First-principles data

Calculations on a KV₃O₇(001) slab [C2/m, no. 12] with the study of adsorption in HSE06 (starting from r²SCAN's structures) yield an adsorption energy of OH by HSE06 of 2.02 eV.
With the study of adsorption in HSE06 (starting from r²SCAN's structures), we obtain for a tetragonal zircon BiVO₄(100) slab an adsorption energy of OH by HSE06 of 2.61 eV.